{"formula": "Pt₄Ag", "sg": "I4/m", "xc": "MACE-MPA-0 (machine-learned potential)", "lowest Γ-point phonon frequency excluding acoustic modes (imaginary reported as negative) [cm^-1]": 83.32}
{"formula": "Ta2AuAl", "sg": "I4/mmm", "xc": "HSE06 hybrid DFT", "lowest Γ-point phonon frequency excluding acoustic modes (imaginary reported as negative) [cm^-1]": 100.3}
{"formula": "Rb₂CsNbS₄", "sg": "I4̄2m", "xc": "SevenNet-0 (machine-learned potential)", "remark": "doubtful: it relaxed to a cell whose proportions differ from the given one's by over 8%", "lowest Γ-point phonon frequency excluding acoustic modes (imaginary reported as negative) [cm^-1]": 44.80}
{"formula": "SnSiGe₂", "sg": "P3m1", "case": "under uniaxial strain of +4.5% in the [11̄00] direction, other dimensions fixed", "xc": "PET-OMat-S (machine-learned potential)", "lowest Γ-point phonon frequency excluding acoustic modes (imaginary reported as negative) [cm^-1]": 32.98}
{"formula": "B6Si", "sg": "R-3m", "xc": "r2SCAN meta-GGA", "lowest Γ-point phonon frequency excluding acoustic modes (imaginary reported as negative) [cm^-1]": 212.3}
{"formula": "SrMgAgSn₂", "sg": "I4̄m2", "case": "uniaxially strained by +1.5% along [001]", "xc": "SevenNet-l3i5 (machine-learned potential)", "lowest Γ-point phonon frequency excluding acoustic modes (imaginary reported as negative) [cm^-1]": 20.41}
{"formula": "TaSi₄C₅", "sg": "P3m1", "xc": "MACE-MPA-0 (machine-learned potential)", "lowest Γ-point phonon frequency excluding acoustic modes (imaginary reported as negative) [cm^-1]": 78.57}
{"formula": "Ba2CuO3", "sg": "Immm", "xc": "HSE03", "lowest Γ-point phonon frequency excluding acoustic modes (imaginary reported as negative) [cm^-1]": 88.11}